First-principles data

Formula; Symmetry; Method; Average DOS within approximately ±0.2 eV of the Fermi level [states/eV per atom]
Y2Ga; I4/mcm; r2SCAN+rVV10+SOC; 1.306